MoNbS2Se2 [P3m1], neutral Nb-on-Mo antisite, 24-atom cell, from the pure elements / r2SCAN+D3(BJ)-ATM / formation energy E_f: -0.8 eV
icosahedral boron arsenide (B6As), neutral missing As atom, supercell of 56 atoms, under arsenic-rich conditions / GGA-PBEsol / formation energy E_f: 5.8 eV
ordered Hf0.5Zr0.5SiO4 [I-4m2, tetragonal], neutral O interstitial, supercell size: 36 atoms, reference: pure elements / vdW-DF-cx (remark: doubtful: it includes the strain energy of another functional's geometry) / formation energy E_f: 2.0 eV
Ga4Al2P3Sb3 [P-4m2], neutral P vacancy (next to 2 Al and 2 Ga), 24-atom cell, from the pure elements / GGA-PBE / formation energy E_f: 2.7 eV
Nb2ScLaO8 [I-4, tetragonal], neutral O interstitial, supercell size: 24 atoms, reference: pure elements / SevenNet-0+D3(BJ) (machine-learned potential) / formation energy E_f: 2.4 eV
PtPBr [P3m1, trigonal], neutral missing P atom, supercell size: 27 atoms, reference: pure elements / rev-vdW-DF2 / formation energy E_f: 2.2 eV
CuPt-ordered InP0.5As0.5 [R3m, rhombohedral], neutral H interstitial defect, supercell size: 28 atoms, reference: pure elements / MACE-MPA-0+D3(BJ) (machine-learned potential) / formation energy E_f: 1.0 eV
CuPt-ordered GaAs0.5Sb0.5 [R3m, rhombohedral], neutral As-on-Sb antisite defect, supercell size: 28 atoms, reference: pure elements / PET-MAD-S 1.6 (machine-learned potential) / formation energy E_f: -0.5 eV
orthorhombic CuSrO2, neutral Li interstitial defect, supercell size: 32 atoms, reference: pure elements / GGA-PBEsol / formation energy E_f: -0.9 eV
tin dioxide [P3221, trigonal], neutral missing O atom, supercell of 27 atoms, under tin-rich conditions / DFT-LDA / formation energy E_f: 0.2 eV
Hf3SSe5 [P3m1, trigonal], neutral missing S atom, supercell size: 36 atoms, reference: pure elements / r2SCAN+D3(BJ) / formation energy E_f: 4.8 eV
Ti2HfBa3O9 [Pmm2, orthorhombic], neutral missing Ba atom (site 2 of 2), supercell size: 30 atoms, reference: pure elements / MACE-MPA-0+D3(BJ) (machine-learned potential) / formation energy E_f: 9.0 eV
Ge7Si3 [Cm], neutral Ge vacancy (site 6 of 7), 30-atom cell, Si-rich / GGA-PBE (remark: doubtful: it includes the strain energy of another functional's geometry) / formation energy E_f: 1.8 eV
WMoSi4 [Cmmm], neutral Si vacancy (next to 3 Mo, 5 Si and 2 W), 48-atom cell, from the pure elements / DFT-LDA / formation energy E_f: 2.9 eV
TaSi4C5 [P3m1, trigonal], neutral Si interstitial, supercell size: 40 atoms, reference: pure elements / r²SCAN / formation energy E_f: 3.2 eV
ZrHf5C6 [C2/m, monoclinic], neutral missing Hf atom (site 1 of 3), supercell size: 24 atoms, reference: pure elements / GGA-PBEsol / formation energy E_f: 10.0 eV
ε-tantalum nitride [P-62m, hexagonal], neutral missing Ta atom (6-fold site), supercell of 36 atoms, under tantalum-rich conditions / GGA-PBEsol / formation energy E_f: 4.0 eV
B20 cobalt monosilicide, neutral B interstitial defect, supercell of 32 atoms, under cobalt-rich conditions / DFT-LDA (remark: doubtful: it includes the strain energy of another functional's geometry) / formation energy E_f: 2.5 eV
W3GeSi5 [Cm], neutral O interstitial, 27-atom cell, from the pure elements / GGA-PBE / formation energy E_f: 1.2 eV
gallium selenide, neutral missing Ga atom in a sheet, supercell of 36 atoms, under gallium-rich conditions / GGA-PBE / formation energy E_f: 2.9 eV
ordered W0.5Mo0.5Se2 [P-3m1, trigonal], neutral H interstitial defect, supercell size: 36 atoms, reference: pure elements / r²SCAN (remark: doubtful: it includes the strain energy of another functional's geometry) / formation energy E_f: 1.4 eV
InGaB2N4 [I-4], neutral In-on-B antisite (site 2 of 2), 32-atom cell, from the pure elements / rSCAN (remark: doubtful: it includes the strain energy of another functional's geometry) / formation energy E_f: 5.6 eV
PbMgSeTe [R3m, rhombohedral], neutral missing Te atom, supercell size: 28 atoms, reference: pure elements / r²SCAN / formation energy E_f: 1.9 eV
Hf2AlRbS5O [Cm, monoclinic], neutral Rb interstitial, supercell size: 30 atoms, reference: pure elements / GGA-PBE / formation energy E_f: -1.9 eV